When Ni2Se3(0001) surface in R-3c, no. 167 (10.4 Å film) is calculated with r2SCAN (remark: doubtful: it includes the strain energy of another functional's geometry), the E_surf is 0.17 J/m².

When the (100) surface of marcasite FeS2 in Pnnm (8.8 Å film) is calculated with optB88-vdW (remark: doubtful: it includes the strain energy of another functional's geometry), the E_surf is 2.10 J/m².

When YZr5In6(001) surface in Immm, no. 71 (13.4 Å film) is calculated with r2SCAN, the E_surf is 1.38 J/m².

When the (0001) surface of Ca2Pd6Si in R-3m (5.0 Å film) is calculated with HISS (remark: doubtful: it includes the strain energy of another functional's geometry), the E_surf is 1.05 J/m².

When Ga4Al2AsSb5(100) surface in C2, no. 5 (19.2 Å film) is calculated with LDA (remark: doubtful: it includes the strain energy of another functional's geometry), the E_surf is 0.72 J/m².

We ran r2SCAN on V2Sn(101) surface in I4/mmm, no. 139 (9.1 Å film) (remark: doubtful) and found that its E_surf is 1.65 J/m².

We ran PET-OMat-S (machine-learned potential) on Sc2Ge2Se5(010) surface in Cm, no. 8 (8.2 Å film) and found that its E_surf is 0.23 J/m².

We ran HSE06 on the (100) surface of SrIn8 in I4/mmm (9.8 Å film) (remark: doubtful: it includes the strain energy of another functional's geometry) and found that its E_surf is 0.35 J/m².

We ran HSEsol on the (11-20) surface of Ca2Mg6Y in P6/mmm (13.6 Å film) (remark: doubtful: it includes the strain energy of another functional's geometry) and found that its E_surf is 0.89 J/m².

When In5N4P(11-20) surface in R3m, no. 160 (7.2 Å film) is calculated with PET-OMAD-S (machine-learned potential), the E_surf is 0.98 J/m².

We ran mBEEF on MgHN(110) surface in Ama2, no. 40 (3.5 Å film) and found that its E_surf is 0.90 J/m².

When Nb4W3(010) surface in Cm, no. 8 (8.0 Å film) is calculated with PET-OMAD-S (machine-learned potential), the E_surf is 3.17 J/m².

We ran r2SCAN on the (110) surface of Ba2Zn in I4/mmm (11.5 Å film) and found that its E_surf is 0.40 J/m².

We ran LDA on CdTe(001) surface in Pbca, no. 61 (8.0 Å film) (remark: doubtful: it includes the strain energy of another functional's geometry) and found that its E_surf is 0.32 J/m².

When CaLa2ThN4(100) surface in I4/mmm, no. 139 (7.7 Å film) is calculated with PET-OMat-S (machine-learned potential), the E_surf is 0.70 J/m².

When CaRhNiSi2(100) surface in I-4m2, no. 119 (7.9 Å film) is calculated with MS-B86bl (remark: doubtful: it includes the strain energy of another functional's geometry), the E_surf is 1.49 J/m².

We ran PBEsol on Ti2Nb2CN3(010) surface in C2/m, no. 12 (4.6 Å film) and found that its E_surf is 3.07 J/m².

We ran r2SCAN+SOC on ZrPtZn2(110) surface in F-43m, no. 216 (4.5 Å film) and found that its E_surf is 1.51 J/m².

We ran PBEsol on the (100) surface of BiPO4 in Cmcm (7.0 Å film) and found that its E_surf is 0.43 J/m².

We ran MACE-MPA-0 (machine-learned potential) on the (001) surface of Rh6Zn5B in Immm (12.2 Å film) and found that its E_surf is 1.50 J/m².

We ran HSE06 on the (100) surface of LiO3 in Imm2 (4.1 Å film) (remark: doubtful: it includes the strain energy of another functional's geometry) and found that its E_surf is 0.32 J/m².

We ran PBEsol on the (001) surface of Al in P4132 (8.7 Å film) and found that its E_surf is 1.01 J/m². Experiment gives Al (Fm-3m) a mean surface energy of 1.08 J/m² (polycrystal).

When ε1-Cu3Ge(100) surface (4.2 Å film) is calculated with r2SCAN, the E_surf is 1.07 J/m².

We ran vdW-DF2 on the (010) surface of CuSnBiTe3 in P21/m (8.5 Å film) (remark: doubtful: it includes the strain energy of another functional's geometry) and found that its E_surf is 0.22 J/m².